{"formula": "tetragonal TiMoN(110) surface", "sg": "I4₁md, #109", "case": "slab thickness = 7.4 Å", "xc": "r2SCAN+rVV10", "remark": "doubtful: it includes the strain energy of another functional's geometry", "surface energy [J/m2]": 3.19}
{"formula": "tetragonal Ta₂Ru(101) surface", "sg": "P4/mmm, #123", "case": "slab thickness = 12.1 Å", "xc": "AM05", "remark": "doubtful: it includes the strain energy of another functional's geometry", "surface energy [J/m2]": 3.30}
{"formula": "trigonal CoPtF₆", "sg": "P-31c, #163", "case": "neutral cobalt vacancy, 48-atom cell, chemical potentials of the pure elements", "xc": "r2SCAN+rVV10", "remark": "doubtful: it includes the strain energy of another functional's geometry", "defect formation energy [eV]": 5.01}
{"formula": "tetragonal HfPt₆Ga", "sg": "P4/mmm, #123", "case": "neutral gallium-on-platinum antisite (next to 4 Hf and 8 Pt), 32-atom cell, chemical potentials of the pure elements", "xc": "rev-vdW-DF2", "remark": "doubtful: it includes the strain energy of another functional's geometry", "defect formation energy [eV]": 0.34}
{"formula": "triclinic Y₂Cu₂P₃", "sg": "P-1, #2", "case": "neutral phosphorus-on-copper antisite (site 2 of 2), 28-atom cell, chemical potentials of the pure elements", "xc": "r2SCAN+SOC", "remark": "doubtful: it includes the strain energy of another functional's geometry", "defect formation energy [eV]": 2.50}
{"formula": "orthorhombic YZn₂Ge₂", "sg": "Cmcm, #63", "xc": "rev-vdW-DF2", "density of states within about 0.2 eV of the Fermi level [states/eV per atom]": 0.309}
{"formula": "rhombohedral InGa₄P₅(11-20) surface", "sg": "R3m, #160", "case": "slab thickness = 7.8 Å", "xc": "hybrid DFT (HSE06)", "electron affinity [eV]": 3.85}
{"formula": "orthorhombic Cu₂SnSSe₂(110) surface", "sg": "Cmc2₁, #36", "case": "slab thickness = 11.8 Å", "xc": "optPBE-vdW", "ionization energy [eV]": 5.21}
{"formula": "rhombohedral WSiC₂(11-20) surface", "sg": "R3m, #160", "case": "slab thickness = 7.7 Å", "xc": "DFT (r2SCAN)", "mean distance to the nearest neighbour [Å]": 1.888, "distance between the film's outermost nuclei [Å]": 6.514, "shortest distance between two atoms [Å]": 1.796}
{"formula": "In3AlAs2Sb2", "sg": "R3m", "xc": "PBEsol0", "calculated widest gap near the Fermi level [eV]": 0.542, "calculated gap between filled and empty levels [eV]": 0.542}
{"formula": "orthorhombic K₂BC₃N₃", "sg": "Fdd2, #43", "case": "oxygen incorporated on the nitrogen sublattice (5-fold site), 1 out of 12", "xc": "optB88-vdW", "remark": "doubtful: it includes the strain energy of another functional's geometry", "substitution energy [eV]": -0.65}
{"formula": "TiV2C2", "sg": "Immm", "xc": "hybrid DFT (HSE06)", "density of states within about 0.2 eV of the Fermi level [states/eV per atom]": 0.284}
{"formula": "rhombohedral Ca₄Mg₃", "sg": "R-3, #148", "case": "neutral calcium-on-magnesium antisite, periodic cell with 28 atoms", "xc": "SCAN+rVV10", "density of states within about 0.4 eV of the Fermi level [states/eV per atom]": 0.874}
{"formula": "CsBr (cesium bromide)", "case": "(10-10)-oriented slab, thickness ≈ 13 Å", "xc": "DFT (PBEsol)", "lattice constant a [Å]": 4.946, "lattice constant b [Å]": 8.688, "mean distance to the nearest neighbour [Å]": 3.502, "height between the outermost atoms [Å]": 10.75}
{"formula": "tetragonal La₅Ga₄Al", "sg": "P4/mmm, #123", "xc": "MACE-MPA-0 (machine-learned potential)", "volume [Å³/atom]": 26.8}
{"formula": "tetragonal CaZrFe₄Si₄", "sg": "P4/mmm, #123", "case": "zinc incorporated on the silicon sublattice (5-fold site), 1 out of 16", "xc": "hybrid DFT (HSE06)", "density of states within about 0.4 eV of the Fermi level [states/eV per atom]": 0.270, "spin polarisation near the Fermi level [%]": 1.37, "net spin moment of the cell [μB]": 28.23, "largest spin moment on one atom [μB]": 2.728}